Simulation summary

Compound; Symmetry; Case; Functional; Result
La2ScSbTe6; Cm, monoclinic; -; HSE06+D3(BJ); formation energy -1.21 eV/atom
PtNiCuAl3; P3m1; +1.2% uniaxial strain along [1-100]; EAM (force field); V/N 13.6 Å^3/atom